First-principles data

r2SCAN+rVV10 predicts that monoclinic TlCrSnS4 in Pm, No. 6 has a shear modulus of 23 GPa and a Young's modulus of 58 GPa.
DFT-r2SCAN gives monoclinic Ca3BiMn4O12 in Pm, No. 6 a shear modulus of 91 GPa and a Young's modulus of 236 GPa.
DFT-r2SCAN predicts that NbCuSi in P4/nmm has a shear modulus of 108 GPa and a Young's modulus of 275 GPa.
DFT-r2SCAN predicts that monoclinic Hf2ZrO in Cc, No. 9 has a shear modulus of 78 GPa and a Young's modulus of 200 GPa.